Simulation summary

Crystal, Case, Functional, Remark, ⁶⁹Ga isotropic hyperfine coupling [MHz], ⁶⁹Ga anisotropic hyperfine parameter b (A∥ = a + 2b) [MHz]
hexagonal GaN, "substitutional Cd impurity at the Ga site neighboring a substitutional Fe impurity at the Ga site, charge -1, spin 5/2, about Cs symmetry, nucleus: Ga with 4 N at 1.94 to 1.95 Å, 3.17 Å from the atom with the most spin, mean of 2 alike, the lower in isotropic coupling's size of 2 such", DFT-HSE06, the isotropic part lacks core polarization, 5.75, 0.83